First-principles data

| crystal | symmetry | theory | imaginary part of the interband dielectric function averaged over 800–2500 nm | ⟨σ_abs⟩/V over the 700–1350 nm band for a small sphere in H₂O [μm² per μm³] | ⟨σ_abs⟩/V over the 400–700 nm band for a small sphere in H₂O [μm² per μm³] |
|---|---|---|---|---|---|
| BNSb3 | P321, No. 150 | r2SCAN | 47.6 | 2.2 | 7.9 |
| divanadium carbide | P42/mnm, No. 136 | r2SCAN | 36.1 | 4.8 | 13.5 |
| Pd2In2Ga | P-3m1 | r2SCAN | 19.0 | 6.0 | 15.2 |
| TaW3 | Fm-3m | r2SCAN | 32.6 | 4.4 | 12.0 |
| CaNa8Pd | Cmcm, No. 63 | r2SCAN | 7.5 | 2.7 | 115.0 |
| La8Pt3Te5 | R-3m | r2SCAN | 22.8 | 17.0 | 10.2 |
| GaLa2N2Zn | P4mm, No. 99 | r2SCAN | 10.6 | 7.7 | 29.8 |
| Pr2RuZn4 | P4/nmm, No. 129 | r2SCAN | 33.4 | 3.9 | 12.5 |
| HgIn | I41md, No. 109 | r2SCAN | 48.0 | 2.3 | 8.3 |
| MgPtSn | P-62m, No. 189 | r2SCAN | 42.4 | 4.1 | 20.6 |
| Mn2TaV | Fm-3m, No. 225 | r2SCAN | 29.4 | 2.0 | 7.8 |
| HfSc2Se4 | Cmmm, No. 65 | r2SCAN | 4.8 | 22.5 | 10.4 |